DFT results

F2KTl (space group R-3m)
functional: DFT-r2SCAN
E_form: -2.38 eV atom⁻¹

Ca2H6LiPd (space group Fm-3m)
functional: DFT-r2SCAN
E_form: -0.48 eV atom⁻¹

ω-tungsten diboride
functional: DFT-r2SCAN
E_form: -0.33 eV atom⁻¹

C2LuU (space group R-3m)
functional: DFT-r2SCAN
E_form: -0.48 eV atom⁻¹

LuPd2CdSb2 (space group R3m)
functional: DFT-r2SCAN
E_form: -0.73 eV atom⁻¹

cubic perovskite BRh3Sc
functional: DFT-r2SCAN
E_form: -0.80 eV atom⁻¹

cesium iodate (CsIO3) (space group R3m)
functional: r2SCAN+rVV10
E_form: -1.09 eV atom⁻¹
lab value: CsIO3 (phase not stated): formation enthalpy -1.09 eV/atom (298 K)

AsNi2Sn (space group P-6m2)
functional: DFT-r2SCAN
E_form: -0.24 eV atom⁻¹

marcasite iron ditelluride (space group Pnnm)
functional: r2SCAN+rVV10
E_form: -0.10 eV atom⁻¹
lab value: formation enthalpy -17.2 kcal/mol (298 K)

Mg2S4Sn (space group I4/mmm)
functional: DFT-r2SCAN
E_form: -1.04 eV atom⁻¹

NaTlO (space group Pnma)
functional: DFT-r2SCAN
E_form: -1.05 eV atom⁻¹

CaCuPb3 (space group Pm-3m)
functional: DFT-r2SCAN
E_form: -0.01 eV atom⁻¹

potassium tetratungstate (K2W4O13) (space group P6)
functional: DFT-r2SCAN
E_form: -2.37 eV atom⁻¹

CaTe3 (space group P2), no spin
functional: r2SCAN+rVV10
E_form: -0.91 eV atom⁻¹

Cl5CuLi4 (space group P63mc)
functional: r2SCAN+rVV10
E_form: -1.80 eV atom⁻¹

HInTi3 (space group P63/mmc)
functional: DFT-PBEsol
E_form: -0.30 eV atom⁻¹